Calculated properties

Compound & Symmetry & Functional & Result \\
\hline
rhombohedral AsNTi₂ & #160 & r2SCAN meta-GGA & unscreened Drude plasma energy 2.39 eV; lowest unscreened intraband plasma energy over electric-field directions 2.19 eV; lowest bulk plasmon energy 16.86 eV; solar absorptance at zero transmittance 45 %; light transmittance τv of a 10 nm layer 23 %; width of the hyperbolic region 0.00 eV \\
tetragonal CaCdO₂ & #123 & r2SCAN meta-GGA & me* 0.22 mₑ \\